Simulation summary

Calculations on the (11-20) face of InAlO3 [R3c] (5.2 Å slab) with PBE+D3 yield an ionization potential of 6.54 eV. Calculations on a neutral Cd monovacancy (V_Cd) in CdO [F-43m] (simulation box of 32 atoms) with DFT-PBEsol yield a mean outward shift of the defect site's first shell of neighbours of 0.236 Å and a largest shift of a host atom of 0.236 Å. With MACE-MPA-0 (machine-learned potential), we obtain for Li2TaNbS6 [R3] a volume of 19.6 Å³ per atom. Calculations on a neutral Zn-on-S antisite (site 1 of 3) in 6H-ZnS [P63mc] (36-atom cell) with DFT-PBEsol yield a mean outward shift of the defect site's first shell of neighbours of 0.123 Å and a largest shift of a host atom of 0.192 Å.